DFT results

formula	symmetry	case	method	result
MgGeN2(11-20) slab	P3m1, no. 156	d_slab = 6.4 Å	DFT (PBEsol)	mean distance to the nearest neighbour 1.849 Å; distance between the film's outermost nuclei 5.238 Å; shortest distance between two atoms 1.731 Å
Cd2Sn3O8	C2/m, no. 12	-	DFT (PBE)	elastic Debye temperature 323.9 K